h-HoMnO3 by r2SCAN+U → electrons per atom (filled shells, Ho 5d) 1.2, band centre from the valence band top (filled shells, Ho 5d) -3.31 eV, electrons per atom (filled shells, Mn 3d) 4.9, band centre from the valence band top (filled shells, Mn 3d) -3.16 eV, electrons per atom (filled shells, O 2p) 5.0, band centre from the valence band top (filled shells, O 2p) -2.72 eV
KSiBO4 (P31c, trigonal) by r2SCAN → electrons per atom (filled shells, K 3p) 6.0, band centre from the valence band top (filled shells, K 3p) -11.24 eV, electrons per atom (filled shells, Si 3p) 1.0, band centre from the valence band top (filled shells, Si 3p) -5.00 eV, electrons per atom (filled shells, B 2p) 1.1, band centre from the valence band top (filled shells, B 2p) -6.15 eV